DFT (PBEsol) gives Ag2Al2STe3 [P1] (P1 order with 50% unlike pairs) an energy difference ΔE with respect to the C2 ordered configuration of 0.000 meV per atom.
DFT (r2SCAN) predicts that SnHfCd2Cu4S8 [Amm2] has a V/N of 21.1 Å^3/atom.
HSE12 predicts that GaIn2La6Ge [F222] has a V/N of 30.3 Å^3/atom.
PET-OMat-S (machine-learned potential) gives GaPt4Fe3 [Pmmm] a polycrystalline shear modulus in the Voigt-Reuss-Hill approximation of 100.8 GPa, an E_VRH of 257.6 GPa, a VRH Poisson's ratio of 0.279, a longitudinal sound velocity v_l (polycrystalline) of 4.584 km/s, a polycrystalline transverse sound velocity of 2.540 km/s and a θ_D from the mean sound velocity of 353.6 K.
r2SCAN-L gives delta-WN [P-6m2] (+4.5% strain along [0001], no Poisson relaxation) an average DOS within approximately ±0.2 eV of the Fermi level of 0.588 states/eV per atom, an average electron speed at the Fermi level of 6.468 10⁵ m/s, an E_strain of 38.99 meV per atom and a uniaxial normal stress (compression negative) of 27.09 GPa.
DFT-LDA predicts that C14H4Te12 [P-1] (at the lattice parameters of C14H4Se12) has an average DOS within approximately ±0.4 eV of the Fermi level of 0.137 states/eV per atom.
r2SCAN+D3(BJ) gives C6H4BClF3PO2 [C2/c] a mass density of 1.685 g/cm3, an average nearest-neighbor distance of 1.255 Å, a cell length a of 23.31 Å, a unit-cell edge length b of 8.682 Å, a lattice parameter c of 9.445 Å and a ∠(a, c) of the conventional cell of 92.00 °.
DFT (r2SCAN) gives Bi9Cd4Sr9 [Pbam] a d_max from Cd to its first coordination shell of 3.791 Å.